Q: What does RPBE on r2SCAN geometries give for interstitial Li in amorphous Hf41Si11N48 (relaxed from the largest voids, mean over sites) (remark: the same calculation in r2SCAN missed its lab check; a learned potential made the glass; single hops understate the barrier to diffusion)?
A: The min Em (single hop) is 1.22 eV and the transition-state solution energy for the easiest hop, relative to bulk lithium is 0.92 eV.

Q: What does DFT-r2SCAN give for interstitial Y in amorphous Ti35Al15N50 (relaxed from the largest voids, mean over sites) (remark: this method missed its lab check; a learned potential made the glass; the glass settled further at some sites; other atoms move most in some hops; single hops understate the barrier to diffusion)?
A: The min Em (single hop) is 1.94 eV and the transition-state solution energy for the easiest hop, relative to bulk yttrium is 0.74 eV.

Q: What does DFT-r2SCAN give for interstitial Be in amorphous Ta4N (relaxed from the largest voids, mean over sites) (remark: this method missed its lab check; a learned potential made the glass; single hops understate the barrier to diffusion)?
A: The min Em (single hop) is 1.98 eV and the transition-state solution energy for the easiest hop, relative to bulk beryllium is 1.22 eV.

Task: estimate the PBEsol on r2SCAN geometries result for interstitial Ga in amorphous W50Si20N30 (relaxed from the largest voids, mean over sites) (remark: the same calculation in r2SCAN missed its lab check; a learned potential made the glass; the glass settled further at some sites; some hops don't start from their lowest state; single hops understate the barrier to diffusion).
Answer: min Em (single hop) 1.78 eV and transition-state solution energy for the easiest hop, relative to bulk gallium 2.18 eV

Task: estimate the RPBE on r2SCAN geometries result for interstitial Bi in amorphous TaB2 (relaxed from the largest voids, mean over sites) (remark: the same calculation in r2SCAN missed its lab check; a learned potential made the glass; other atoms move most in some hops; single hops understate the barrier to diffusion).
Answer: min Em (single hop) 3.81 eV and transition-state solution energy for the easiest hop, relative to bulk bismuth 8.71 eV

Task: estimate the DFT-r2SCAN result for an extra K atom in amorphous ZrB2 (relaxed from the largest voids, mean over sites) (remark: this method missed its lab check; a learned potential made the glass; single hops understate the barrier to diffusion).
Answer: min Em (single hop) 2.92 eV and transition-state solution energy for the easiest hop, relative to bulk potassium 6.98 eV

Q: What does DFT-r2SCAN give for interstitial Li in amorphous Ru46W28N26 (relaxed from the largest voids, mean over sites) (remark: this method missed its lab check; a learned potential made the glass; the glass settled further at some sites; single hops understate the barrier to diffusion)?
A: The min Em (single hop) is 1.13 eV and the transition-state solution energy for the easiest hop, relative to bulk lithium is 0.23 eV.

Q: What does PBEsol on r2SCAN geometries give for interstitial Be in amorphous Pd80Si20 (relaxed from the largest voids, mean over sites) (remark: the same calculation in r2SCAN missed its lab check; a learned potential made the glass; single hops understate the barrier to diffusion)?
A: The min Em (single hop) is 0.72 eV.